Simulation summary

| Compound | Symmetry | Case | Theory | Remark | γ_surf [J/m2] |
|---|---|---|---|---|---|
| α-quartz GeO2 | P3221 | (0001) surface, 7.6 Å film | PBE+D3(BJ) | doubtful: it includes the strain energy of another functional's geometry | 1.04 |